DFT results

Formula, Case, Method, Remark, "Shortest chlorine–hafnium distance, from the molecule to the surface [Å]", Closest approach of the molecule's Hf to any inhibitor N atom [Å], "Shortest hafnium–oxygen distance, from the molecule to the surface [Å]", Hf height of the precursor above the pristine layer's top heavy atom [Å], net molecular charge in the adsorbed state (Bader partitioning) [e]
amorphous HfO2 film surface with an areal OH density of 6.7/nm², "HfCl4 adsorbed on a full inhibitor layer of FC6H4NH2 (bound by FC6H4NH2 + OH* → C6H5NF* + H2O; 3.3 per nm²), less one molecule per cell,, 1.19 nm² supercell", r²SCAN+rVV10, one patch of a glass that a learned potential made, 2.81, 2.30, 2.08, -3.0, -0.16